Computed values

r2SCAN gives the silver strontium tin telluride Ag$_2$SrSnTe$_4$ (space group #23) a magnetization M of 0.00 Bohr magnetons per atom.